First-principles data

When ScAgNiGa [F-43m] is calculated with PET-OMat-S (machine-learned potential) (remark: without LO-TO splitting), the highest zone-center phonon frequency is 232 cm⁻¹. When Al2Mg2S3Te2 [P-3m1, No. 164] is calculated with rev-vdW-DF2 (remark: without LO-TO splitting), the highest zone-center phonon frequency is 548 cm⁻¹.